At the HSE06 level, Mn1 O9 Se3 (Cc) shows a calculated VBM–CBM gap of 3.24 eV. According to r2SCAN+rVV10, C38H32O4Si4 (P-1) has an average QTAIM charge of H of 0.05 e, an average QTAIM charge of Si of 3.16 e, an average QTAIM charge of C of -0.19 e and an average QTAIM charge of O of -1.69 e.